First-principles data

* tetragonal Ti₃TaIn₂ intermetallic (space group P4/mmm, tetragonal), (110) slab, film thickness 4.6 Å: HSE06 DOS within ~0.2 eV of E_F 0.895 states/eV per atom
* ZrAg4 (space group I4/m): r2SCAN DOS within ~0.2 eV of E_F 0.396 states/eV per atom
* hexagonal BaPd₂Ge (barium palladium germanide) (space group P6₃/mmc, hexagonal), (112̄0) slab, film thickness 4.4 Å: PBEsol (remark: doubtful) DOS within ~0.2 eV of E_F 0.362 states/eV per atom
* SrLa2Cu6 (space group P6/mmm), (10-10) surface, 12.8 Å film: AM05 DOS within ~0.2 eV of E_F 0.732 states/eV per atom
* orthorhombic CrCoP (chromium cobalt phosphide) (space group Pnma, orthorhombic), (010) slab, film thickness 3.5 Å: HSE12 DOS within ~0.2 eV of E_F 0.166 states/eV per atom, spin polarisation in the vicinity of the Fermi level 85.98 %, maximum atom-resolved spin moment 3.416 μ_B
* trigonal TiMo₂ intermetallic (space group P3̄m1, trigonal), (112̄0) slab, film thickness 8.8 Å: HSE03 DOS within ~0.2 eV of E_F 0.957 states/eV per atom
* Ru4Ni3 (space group C2/m), (001) surface, 15.2 Å film: r2SCAN DOS within ~0.2 eV of E_F 1.095 states/eV per atom
* orthorhombic Ta₃Pd intermetallic (space group Cmmm, orthorhombic), (100) slab, film thickness 5.2 Å: HSE12s DOS within ~0.2 eV of E_F 0.808 states/eV per atom
* ThNiAl (space group P-62m), (10-10) surface, 12.0 Å film: PBEsol DOS within ~0.2 eV of E_F 0.703 states/eV per atom
* trigonal Mo₂Cr intermetallic (space group P3̄m1, trigonal), (0001) slab, film thickness 5.3 Å: SOGGA DOS within ~0.2 eV of E_F 1.144 states/eV per atom
* Co2Ag (space group P-3m1), (10-11) surface, 8.9 Å film: r2SCAN DOS within ~0.2 eV of E_F 0.700 states/eV per atom, spin polarisation in the vicinity of the Fermi level -62.59 %, maximum atom-resolved spin moment 2.064 μ_B
* trigonal ScHfN (scandium hafnium nitride) (space group P3m1, trigonal), (112̄0) slab, film thickness 6.4 Å: optB88-vdW DOS within ~0.2 eV of E_F 0.973 states/eV per atom
* tetragonal RhPt₂Zn intermetallic (space group I4/mmm, tetragonal): optPBE-vdW DOS within ~0.2 eV of E_F 1.214 states/eV per atom, Fermi velocity averaged over the Fermi surface 2.280 10⁵ m/s, spin polarisation in the vicinity of the Fermi level 4.10 %, maximum atom-resolved spin moment 0.257 μ_B
* tetragonal AgZn₄ intermetallic (space group I4/mmm, tetragonal): GAM DOS within ~0.2 eV of E_F 0.249 states/eV per atom
* tetragonal Pt₅PdCu₄ intermetallic (space group P4/mmm, tetragonal), (101) slab, film thickness 10.8 Å: r2SCAN+SOC (remark: doubtful) DOS within ~0.2 eV of E_F 1.051 states/eV per atom
* tetragonal BaLa₂Zn₃ intermetallic (space group P4/mmm, tetragonal), (101) slab, film thickness 14.3 Å: HSE06 DOS within ~0.2 eV of E_F 0.784 states/eV per atom
* orthorhombic CrMoAs₂ (chromium molybdenum arsenide) (space group Pmc2₁, orthorhombic): PBEsol DOS within ~0.2 eV of E_F 0.837 states/eV per atom
* orthorhombic SrCaGa₂ intermetallic (space group Amm2, orthorhombic), (010) slab, film thickness 8.2 Å: LDA DOS within ~0.2 eV of E_F 0.629 states/eV per atom
* Ta2W3, (001) film, about 8 Å thick ({100} on the underlying cubic axes), with Mo for the outermost W: r2SCAN DOS within ~0.2 eV of E_F 1.429 states/eV per atom
* trigonal Ta₃W₄Mo₂ intermetallic (space group P3̄m1, trigonal), (0001) slab, film thickness 16.5 Å: vdW-DF-C09 DOS within ~0.2 eV of E_F 0.650 states/eV per atom
* hexagonal ScTiNi intermetallic (space group P6̄2m, hexagonal), (101̄0) slab, film thickness 9.1 Å: PBEsol DOS within ~0.2 eV of E_F 1.128 states/eV per atom
* tetragonal LaPdSi (lanthanum palladium silicide) (space group I4₁md, tetragonal): MS-PBEl DOS within ~0.2 eV of E_F 0.578 states/eV per atom
* monoclinic YNiAu intermetallic (space group P2₁/c, monoclinic), (001) slab, film thickness 6.8 Å: PBEsol DOS within ~0.2 eV of E_F 0.657 states/eV per atom
* orthorhombic FeCoPI (space group Pmm2, orthorhombic), freestanding sheet, 2-layer: r2SCAN+rVV10 DOS within ~0.2 eV of E_F 0.542 states/eV per atom